First-principles data

When Ga0.8Al0.2As (alloy, F-43m) is measured, the band gap is 1.7 eV (film, host layers of quantum well solar cell). With PBEsol0, we obtain for rhombohedral ordered Ga0.8Al0.2As [R3m, rhombohedral] a computed width of the largest electronic gap close to EF of 2.031 eV and a computed ε(lowest unoccupied) − ε(highest occupied) of 2.031 eV.